{"formula": "(334) symmetrical tilt boundary (Σ = 17, [11̄0] axis) in f.c.c. Au", "xc": "r2SCAN meta-GGA", "remark": "a lower structure may exist; may depend on the cell's size", "shortest Au-Au distance [Å]": 2.79}
{"formula": "θ-TaN", "sg": "No. 187", "case": "Al dopant on a Ta site (Al_{Ta})", "xc": "RPBE", "remark": "not checked against measurements", "relaxation volume [Å³]": -1.7, "slope of the formation energy with tensile biaxial strain in the (001) plane [meV/%]": 70, "slope of the formation energy with tensile strain under uniaxial stress along [100] [meV/%]": 25}
{"formula": "La₄RuCd", "sg": "No. 216", "case": "relaxed using the r2SCAN functional", "xc": "r2SCAN + Boltzmann transport with a constant relaxation time", "remark": "this method missed its lab check on Hall coefficients for a constant mean free path", "ordinary weak-field Hall coefficient at 295 K (negative if electron-like) [×10⁻¹⁰ m³/C]": -13.6}
{"formula": "hydrogen–hafnium neutral-atom pair in isolation", "case": "lowest-energy state found, ratio of the interatomic potential to the unscreened nuclear repulsion", "xc": "scalar-relativistic r2SCAN", "remark": "not checked against measurements; lacks spin-orbit coupling, which matters here", "screening function (0.45 Å apart)": 0.0744, "screening function (0.5 Å apart)": 0.0609, "screening function (0.6 Å apart)": 0.0412, "screening function (0.7 Å apart)": 0.0281, "screening function (0.8 Å apart)": 0.0193, "screening function (0.9 Å apart)": 0.0130}